Computed values

According to LDA on r²SCAN+rVV10 geometries, a freestanding (101)-oriented nonpolar Pbcn ZrO<sub>2</sub> thin film with a thickness of 8 cation layers (2 adsorbed H<sub>2</sub>O per face per 41 Å² surface unit cell, indices based on a 5.0 × 5.6 × 5.2 Å unit cell) (remark: not checked against measurements; the Pbcn crystal isn't quite a minimum; it may have no barrier to the lower form; sensitive to the arrangement of H; only metastable) has a vacuum-level difference ΔE<sub>vac</sub> between the two sides (absolute value) of 0.00 eV. At the DFT-HSE06 level, interstitial H next to interstitial H in rutile TiO2 (P42/mnm) (charge 0, spin 1, about C1 symmetry, nucleus: Ti with 6 O at 1.98 to 2.04 Å, with the most spin) shows a local spin population from Voronoi analysis of 0.732 electrons, a local s-channel spin population (PAW-sphere projection) of 0.007 electrons, an atomic p spin population ρ<sub>p</sub> (PAW sphere) of 0.006 electrons and a d contribution to the site's PAW-sphere spin magnetisation of 0.713 electrons. At the HISS level, a water molecule taken up intact or as two OH groups by an amorphous oxide of indium, gallium and zinc in the atomic ratio 1:1:4 (at a site beside a void where it rests at charge 0 as two hydroxyls, with O bonded to In at 2.12 Å, In at 2.23 Å, and O bonded to Zn at 1.97 Å, In at 2.20 Å, Zn at 2.43 Å) (remark: a learned potential made the glass; not checked against measurements, and a related check on crystals missed; one site in one model; includes a lasting rearrangement of the glass) shows a ΔE(molecule → 2 OH) of -0.77 eV. At the rev-vdW-DF2 level, a single arsenic atom substituted into the molybdenum lattice 2.1 Å beneath the (110) face (remark: this method missed its lab check on pure metals) shows a substitution energy of As for Mo (As referenced to gas-phase AsH<sub>3</sub> minus 3/2 H<sub>2</sub>, Mo to solid Mo) of -0.26 eV and a seg. energy (ref. like site at depth 4.4 Å, negative favors this site) of 0.19 eV. At the RPBE on rescaled rev-vdW-DF2 geometries level, W substituting for one Co atom at a depth of 4.3 Å in Co/Si-terminated CoSi(100) (remark: the same calculation in rev-vdW-DF2 missed its lab check on pure metals; the clean slab may be magnetic) shows a substitution energy of W for Co relative to solid W and ferromagnetic bulk Co of 2.30 eV. At the rev-vdW-DF2//r²SCAN+rVV10 level, a full inhibitor layer of ethanol (bound by EtOH → C2H5O* + ½ H2) on pristine Pt(111) (surface cell area 1.67 nm², 4.2 molecules nm⁻²) (remark: r2SCAN+rVV10 missed its lab check on layers' densities and losses) shows a mean ΔE<sub>r</sub> per molecule of -0.47 eV and an adsorption reaction energy of the weakest-bound molecule in the layer (negative = exothermic) of -0.19 eV. According to HSE06 ΔSCF on r²SCAN+rVV10 geometries, a C atom (in C3H6O; bonded to O and 2 C, and to O of the surface) of reacted acetone (inserted into a surface Si-O bond) on amorphous SiO2 with 4.1 F per nm² (coverage 0.69 per nm²) (remark: its lab check passed, but had no case like this; one small patch, and a learned potential made the glass; the surface is metastable, as it has a lower form; other products may be lower) has a C 1s BE (vs. E<sub>vac</sub> of the adsorbate-free surface, one-point calibration to experiment) of 294.61 eV. At the r²SCAN+rVV10 level, O-doped wurtzite AlN with O on 6.25% of anion sites and charge-compensating vacancies on 2.08% of cation sites ((0001) film at +1% biaxial strain, Al47N45O3 cell, single domain) (remark: this method missed its lab check) shows an effective d<sub>33</sub> of a film clamped by its substrate, along the film normal of 4.95 pm/V. According to DFT-r2SCAN, iodine at an interstitial site in CuAl$_2$ (I4/mcm) (in equilibrium with I2 at 1 bar, compound phases excluded) (remark: not checked against measurements; the small cell strains the interstitial, raising its energy) has a log10 of the equilibrium concentration of dissolved I in atoms per host atom at 100 °C of -67.0, a log10 of the equilibrium concentration of dissolved I in atoms per host atom at 400 °C of -39.0 and a log10 of the equilibrium concentration of dissolved I in atoms per host atom at 800 °C of -26.0. According to PBE0-D3(BJ), gaseous ZrF2Cl2 has a Zr-F bond length (central atom to ligand) of 1.878 Å, a Zr-Cl bond length (central atom to ligand) of 2.332 Å, an IAO partial charge of the central Zr atom of 1.65 e and a QTAIM charge on the central Zr of 2.59 e. According to r²SCAN+rVV10//rev-vdW-DF2, the splitting of SiI<sub>3</sub>N(CH<sub>3</sub>)<sub>2</sub>* into N(CH<sub>3</sub>)<sub>2</sub>* and SiI<sub>3</sub>* on the tetragonal MoSi<sub>2</sub>(112) surface with silicon as the outermost layer (remark: not checked against measurements) has an energy of reaction with all species adsorbed separately of -1.19 eV. At the PBEsol on rescaled r²SCAN geometries level, hydrogen in an interstitial position (H<sub>i</sub>) in rhodium aluminide (Pm-3m, cubic) (energetically preferred site, H with 2 neighboring Rh, referenced to H<sub>2</sub> gas) (remark: not checked against measurements) shows an energy of solution ΔE<sub>sol</sub> (ZPE not included) of 1.16 eV and an impurity solution energy after r2SCAN zero-point correction of 1.21 eV. According to r²SCAN+rVV10, an F atom (in C5HF6O2, which has no bond to the surface; bonded to C; one of 6 alike) of reacted hexafluoroacetylacetone (enol) (split into C5HF6O2 (with no bond to the surface) and H (on N)) on amorphous Si3N4 with 4.3 NH2 and 4.3 NH per nm² (coverage 0.86 per nm²) (remark: one small patch, and a learned potential made the glass; the surface is metastable, as it has a lower form; other products may be lower) has a F–C bond length of 1.34 Å and a height above the topmost non-hydrogen atom of the adsorbate-free surface of 3.4 Å. At the DFT-r2SCAN level, In-doped wurtzite GaN with In on 16.7% of cation sites ((0001) film, +1% epitaxial strain, one Ga<sub>40</sub>In<sub>8</sub>N<sub>48</sub> SQS supercell) (remark: not checked against measurements) shows a k<sub>t</sub>^2 of 2.6 %. At the HSE06 + Boltzmann transport with a constant mean free path level, Rb<sub>2</sub>Hg<sub>7</sub> (P-3m1, trigonal) (cell and coordinates from the r²SCAN meta-GGA) (remark: the same calculation in r2SCAN missed its lab check) shows an ordinary R<sub>H</sub> (B ∥ a, B → 0, 295 K) of -3.01 ×10⁻¹⁰ m³/C, an ordinary Hall resistivity per unit field ρ<sub>H</sub>/B at 295 K for weak B along c (negative for electron-like conduction) of 2.25 ×10⁻¹⁰ m³/C and a low-field ordinary Hall constant at 295 K, averaged over field directions (positive if hole-like) of -1.26 ×10⁻¹⁰ m³/C. According to r²SCAN+rVV10, HCHO adsorbed on bare W(110) (coverage 0.88 per nm², intact) has an E<sub>def</sub>,surf of 0.18 eV, an adsorbate deformation energy of 2.84 eV, an adsorbate-slab interaction energy, excluding deformation energies of -5.85 eV, an E<sub>ads</sub>,nl (nonlocal dispersion part of the adsorption energy) of -0.27 eV, a zero-point vibrational energy difference upon adsorption of 0.04 eV and a largest harmonic wavenumber of the adsorbed species of 3038 cm-1. At the r²SCAN+rVV10 level, C2H6 adsorbed on fluorinated monoclinic HfO2(001), with 7.6 bridging F per nm² (coverage 0.95 per nm², intact) (remark: one of several forms of this termination; the surface is metastable, as it has a lower form) shows a q<sub>ads</sub> (Bader, net) of 0.04 e and a vacuum energy level shift on adsorption of -0.32 eV. According to DFT-PBEsol, rutile-type TiO<sub>2</sub> with 1 B and 1 Ta substituted on the Ti sublattice per 8-formula-unit cell (energetically most favorable arrangement found, no external stress, P1 space group, axes of the rutile parent cell with a ≤ b, single-domain fixed-cell response at 0 K) (remark: the same calculation in r2SCAN+rVV10 missed its lab check; the cell is polar, so this may be a frozen ferroelectric's response; undoped rutile TiO2 comes out much too soft) has an isotropic average of the static dielectric tensor of 78.9, a static dielectric constant along a of 66.4, an ε<sub>b</sub>(0) of 97.1 and a c-axis static κ of 73.4. At the ωB97M-V/SMD//B3LYP-D4 with 12 explicit outer waters level, the reaction of [SiO(OH)<sub>3</sub>]⁻ with C<sub>7</sub>H<sub>6</sub>O<sub>3</sub> in water to give [Si(C<sub>7</sub>H<sub>4</sub>O<sub>3</sub>)(OH)<sub>3</sub>]⁻ and H<sub>2</sub>O (ligand, in any protonation state: salicylate) (remark: not checked against measurements, and ωB97M-V/SMD's mean absolute error on binding constants is 1.8 log units) shows a logarithm of the equilibrium constant (log_10 K) at 25 °C of 1.9 and a standard Gibbs free energy of reaction at 25 °C of -10.8 kJ/mol. At the DFT-HSE06 level, hydrogen in an interstitial position next to a silicon substitutional on aluminum (H<sub>i</sub>–Si<sub>Al</sub>) in alpha-aluminum oxide (R-3c, rhombohedral) (charge -1, spin 1/2, about C3 symmetry, nucleus: H with 1 Si at 1.41 Å and 1 Al at 1.77 Å, part of the defect, 1.41 Å from the atom with the most spin) shows an isotropic hyperfine constant a of the ¹H nucleus of 12.6 MHz, a T(¹H) (A∥ = A<sub>iso</sub> + 2T) of 4.60 MHz, a local spin population from Voronoi analysis of 0.005 electrons and a local s-channel spin population (PAW-sphere projection) of 0.003 electrons. According to PBE0-D3(BJ)//ωB97X-D3(BJ), the gas-phase dissociative ionization e⁻ + HNsBu2 → CH3CH2CHNHCH(CH3)CH2CH3⁺ + CH3 + 2 e⁻ (parent molecule: di-sec-butylamine) has a thermochemical threshold E<sub>th</sub>(0 K) of 8.26 eV. At the DFT-r2SCAN level, wurtzite AlN co-doped with Ca (12.5% of cation sites) and Ge (12.5% of cation sites) (unstressed, disorder represented by a single Al<sub>36</sub>Ca<sub>6</sub>Ge<sub>6</sub>N<sub>48</sub> quasirandom cell) shows a static dielectric tensor component ε<sub>11</sub> = ε<sub>22</sub> at constant strain (3 ∥ c) of 8.88 and a static dielectric constant along c at fixed strain of 9.91. At the DFT-r2SCAN level, a peroxo defect of charge +2 arising from hole self-trapping in noncrystalline Ga-Zn oxide (Ga:Zn molar ratio 5:1) (localized within a few Å of an O site at the valence band maximum, originally coordinated by one Ga (1.81 Å) and two Zn (1.88, 1.96 Å)) (remark: a learned potential made the glass; not checked against measurements, and a related check on crystals missed; a single hole may be bound too weakly; one site in one model; the holes would rather be in the valence band) shows an effective electron correlation energy (U) of 0.50 eV. At the ωB97X-D3(BJ) level, gaseous SnH3(SH)⁺ (doublet, cation of: trihydrido(sulfanyl)tin) shows a central atom–ligand distance d(Sn–H) of 1.682 Å, a r(Sn-S) of 2.585 Å, a narrowest H–Sn–H angle of 117 degrees, a largest H–Sn–H bond angle of 119 degrees and a θ_H-Sn-S of 98 degrees. At the r²SCAN+rVV10//rev-vdW-DF2 level, the reaction Ru(CH3)Cp(CO)2(g) + 8 O2(g) → Ru(s) + 6 CO2(g) + 2 CO(g) + 4 H2O(g) (remark: this method missed its lab check, putting depositions too far uphill) shows an electronic energy change of the reaction, ΔE of -31.46 eV, a thermodynamic driving force as ΔG of reaction at 200 °C, each gas at 1 bar of -33.15 eV, a thermodynamic driving force as ΔG of reaction at 300 °C, each gas at 1 bar of -33.52 eV and a thermodynamic driving force as ΔG of reaction at 400 °C, each gas at 1 bar of -33.90 eV. According to LAK on r²SCAN geometries, an O atom (bonded to 1 In, 1 Ga and 1 Zn; 3.78 Å from the defect) at an O vacancy holding one H (charge +1; as H on metal; the missing O was bonded to 3 Ga; nearest metals Ga at 1.9 Å, Ga at 2.3 Å, Ga at 2.3 Å, Zn at 2.5 Å and Ga at 3.4 Å) in amorphous In-Ga-Zn-O (In:Ga:Zn = 1:2:1) (remark: such values missed their lab check; a learned potential made the glass) has an oxygen-17 quadrupolar coupling C_Q of 5.49 MHz. According to DFT-r2SCAN, an O atom (bonded to 2 In and 1 Zn; 3.37 Å from the defect) at interstitial H (charge -1; as H on metal; nearest metals Zn at 1.7 Å, In at 1.9 Å, In at 3.4 Å, Zn at 3.5 Å and Ga at 3.5 Å) in a-InGaZnO<sub>4</sub> (low density, 4.75 g/cc) (remark: not checked against measurements; a learned potential made the glass; usually not the lowest form at this charge; includes a lasting rearrangement of the glass; without the cell's charged background, about 0.2 eV higher per unit of positive charge; with the core hole its sign may differ) has an initial-state O 1s core-level shift (CLS) from the mean O binding energy in the defect-free film of -0.64 eV and an initial-state contribution to the O 1s binding energy shift, referenced to the same atom with no defect present of 0.13 eV. At the r²SCAN+rVV10 level, a stack of MoSe2, MoSe2 and WSe2 (bottom to top) in AbA BaB AbA stacking (sites lettered from the bottom, anions in capitals, strained to a common lattice) (remark: not checked against measurements) shows an interlayer distance between the facing atomic planes of layers 1 and 2 from the bottom of 3.252 Å and an interlayer distance between the facing atomic planes of layers 2 and 3 from the bottom of 3.258 Å. According to B2GP-PLYP-D3(BJ)//ωB97X-D3(BJ), the vapor-phase elimination of atomic F from AlOF<sub>2</sub> to give AlOF (remark: not checked against measurements) has a BDE(0 K) of 4.85 eV. At the RPBE//r²SCAN+rVV10 level, the etch step (*Si)SiF3 + Cl2(g) → *SiCl + SiClF3(g) (Cl2 breaking the last Si-Si back bond; once the site has reacted with 2 F2) on Si(100)(2×1) with two F atoms per dimer (one on each Si) (lateral cell size: 1.18 nm²) (remark: not checked against measurements; may include the relief of strain in an etched pit) shows a reaction energy from separated reactants to separated products of -3.37 eV. At the PBE0-D3(BJ)//ωB97X-D3(BJ) level, the gas-phase dissociation SiMe2(iPr) → SiMe(iPr) + CH3 (remark: not checked against measurements) shows a BDE(0 K) of 2.85 eV. According to DFT-PBEsol, perovskite BaTiO3 with 2 Hf for Ti in 8 formula units (one quasi-random cell, stress-free, space group Cm, pseudocubic axes a ≤ b ≤ c) (remark: not checked against measurements) has a lattice parameter a of 4.016 Å, a unit-cell dimension b of 4.016 Å, a c of 4.095 Å, a cell volume per formula unit of 66.03 Å3, an average cation–anion–cation bond angle between linked octahedra of 173.0 degrees and a greatest deviation of any interaxial angle from 90° of 0.2 degrees.